[PET-OMat-S (machine-learned potential)] orthorhombic Ni3Fe2Cu3 (space group Cmmm) (remark: doubtful: the cell and its end members may not have kept one structure): alloy formation enthalpy from the Cmmm parent compounds Ni3Cu5 and Ni3Fe5 = 40.99 meV per atom
[GGA-PBEsol] rhombohedral Cs5CuSb2 (space group R-3m): average volume per atom = 42.4 Å^3/atom
[GGA-PBEsol] trigonal ordered Sn0.5Ge1.5C (space group P3m1): lowest ω_opt(Γ) (< 0 if imaginary) = 65.96 cm^-1
[GGA-PBEsol] ζ′-Au5Sn, Ni_Sn, 1/4 substitution (remark: doubtful): ΔE_sub = 1.03 eV